Crystal, Method, E_rel (start = 0) [eV]
"Si: silicon with 3 Si and 1 H added, in charge state +1, structure 81523a", PBEsol, 0.73